MgO, Er_Mg center, with chemical potentials relative to the elements of 0 eV for Er and 0 eV for Mg by r2SCAN with HSE06 band edges (remark: the guest's 4f shell is frozen; not checked against measurements) => formation energy (charge +1, Fermi level at VBM) -3.71 eV, formation energy with the Fermi level at midgap -0.44 eV
ordered Ga0.125Al0.875N (Cm, no. 8), Si_N center, an ordered alloy, on the 2a site with 3 Al + 1 Ga neighbours at a mean 1.91 Å, in the growth that favours it most, with chemical potentials relative to the elements of -1.24 eV for Si and -1.3 eV for N by r2SCAN with HSE06 band edges (remark: an unsure finite-size correction; not checked against measurements) => formation energy (charge +5, Fermi level at VBM) 0.91 eV, formation energy (charge +4, Fermi level at VBM) 2.78 eV
3C-SiC (F-43m), Ti on Si's site, in the growth that favours it most, with chemical potentials relative to the elements of -1.97 eV for Ti and -0.59 eV for Si by r2SCAN with HSE06 band edges (remark: the defect may not keep this charge in a larger cell; not checked against measurements) => formation energy (charge -1, Fermi level at VBM) 5.37 eV
cubic BAs (F-43m, no. 216), Ti_i center, in the growth that favours it most, with chemical potentials relative to the elements of -2.88 eV for Ti by r2SCAN with HSE06 band edges (remark: a lower state may be missing; not checked against measurements) => formation energy (charge +2, Fermi level at VBM) 5.37 eV, formation energy (charge +1, Fermi level at VBM) 5.65 eV, formation energy (charge 0, Fermi level at VBM) 6.90 eV, formation energy (charge -1, Fermi level at VBM) 8.51 eV, formation energy (charge -2, Fermi level at VBM) 10.89 eV, formation energy with the Fermi level at midgap 6.57 eV
alpha-GeTe (R3m, no. 160), As_i center, in the growth that favours it most, with chemical potentials relative to the elements of -0.05 eV for As by r2SCAN+rVV10 with HSE06 band edges (remark: a lower state may be missing; not checked against measurements) => formation energy (charge +3, Fermi level at VBM) 2.47 eV, formation energy (charge +1, Fermi level at VBM) 2.15 eV, formation energy (charge 0, Fermi level at VBM) 2.27 eV, formation energy (charge -1, Fermi level at VBM) 2.42 eV, formation energy with the Fermi level at midgap 2.06 eV
zinc-blende CdS (F-43m, no. 216), Sn_S center, in the growth that favours it most, with chemical potentials relative to the elements of 0 eV for Sn and -1.61 eV for S by r2SCAN with HSE06 band edges (remark: not checked against measurements) => formation energy (charge +2, Fermi level at VBM) 0.33 eV, formation energy (charge +1, Fermi level at VBM) 1.04 eV, formation energy (charge 0, Fermi level at VBM) 2.42 eV, formation energy (charge -1, Fermi level at VBM) 4.36 eV, formation energy with the Fermi level at midgap 2.10 eV
zinc-blende InAs (F-43m), Ti on In's site, in the growth that favours it most, with chemical potentials relative to the elements of -1.46 eV for Ti and 0 eV for In by r2SCAN+rVV10 with HSE06 band edges (remark: not checked against measurements) => formation energy (charge +1, Fermi level at VBM) 1.00 eV, formation energy with the Fermi level at midgap 1.22 eV
Ta3N5 (Cmcm), Br on N's site, on the 8f site with 3 Ta neighbours at a mean 2.01 Å, with chemical potentials relative to the elements of -1.08 eV for Br and -1.02 eV for N by r2SCAN with HSE06 band edges (remark: not converged with the cell's size; not checked against measurements) => formation energy (charge +2, Fermi level at VBM) -1.04 eV, formation energy with the Fermi level at midgap 1.23 eV
B-Ta2O5 (C2/c, no. 15), P_Ta center, in the growth that favours it most, with chemical potentials relative to the elements of -6.45 eV for P and -8.07 eV for Ta by r2SCAN with HSE06 band edges (remark: not checked against measurements) => formation energy (charge 0, Fermi level at VBM) 2.48 eV, formation energy (charge -1, Fermi level at VBM) 7.14 eV, formation energy (charge -2, Fermi level at VBM) 10.83 eV, formation energy with the Fermi level at midgap 2.48 eV
MgAl2O4 spinel, Ba_Mg center, in the growth that favours it most, with chemical potentials relative to the elements of -5.34 eV for Ba and -4.85 eV for Mg by r2SCAN with HSE06 band edges (remark: not converged with the cell's size; not checked against measurements) => formation energy (charge +2, Fermi level at VBM) 3.13 eV, formation energy (charge 0, Fermi level at VBM) 4.61 eV, formation energy with the Fermi level at midgap 4.61 eV
HfZrO4 (P21), P on O's site, an ordered alloy, on the 2a site with 2 Zr + 1 Hf + 1 O neighbours at a mean 2.21 Å, in the growth that favours it most, with chemical potentials relative to the elements of 0 eV for P and -3.99 eV for O by r2SCAN with HSE06 band edges (remark: not checked against measurements) => formation energy (charge +3, Fermi level at VBM) -4.31 eV, formation energy (charge +2, Fermi level at VBM) -1.19 eV, formation energy (charge +1, Fermi level at VBM) 1.20 eV, formation energy (charge 0, Fermi level at VBM) 4.51 eV, formation energy (charge -1, Fermi level at VBM) 7.62 eV, formation energy with the Fermi level at midgap 4.06 eV
sellaite (MgF2), Hf_Mg center, in the growth that favours it most, with chemical potentials relative to the elements of 0 eV for Hf and -1.28 eV for Mg by r2SCAN with HSE06 band edges (remark: not checked against measurements) => formation energy (charge +1, Fermi level at VBM) -4.54 eV, formation energy (charge 0, Fermi level at VBM) 3.84 eV, formation energy (charge -1, Fermi level at VBM) 12.81 eV, formation energy (charge -2, Fermi level at VBM) 22.94 eV